LAK on r2SCAN geometries predicts that a Ga atom (bonded to 5 O at 1.80 to 2.15 Å) in amorphous InGaZnO4 (cooled at 3 K/ps) (defect-free, quenched sample 2) (remark: such values missed their lab check; a learned potential made the glass) has a ⁷¹Ga quadrupolar coupling constant C_Q of 13.7 MHz.